Calculated properties

crystal  case  functional  remark  E<sub>TS</sub> relative to the separated reactants [eV]  ΔE, separated reactants → adsorbed products [eV]  ΔE<sub>r</sub> for non-interacting reactants going to non-interacting products [eV]
amorphous SiO<sub>2</sub> with 4.1 OH/nm²  reaction O-H* + Hf(OtBu)4 → O-Hf(OtBu)3* + tBuOH (Hf(OtBu)4 = tetrakis(tert-butoxo)hafnium) at a full inhibitor layer of trimethoxy(propyl)silane (bound by Si(nPr)(OMe)3 + H* → SiC5H13O2* + CH4O; 2.8 per nm²), less one molecule per cell,, 1.45 nm² cell  optB88-vdW//r2SCAN+rVV10  not checked against measurements; one patch of a glass that a learned potential made; the slab has a lower form  0.24  -0.04  0.24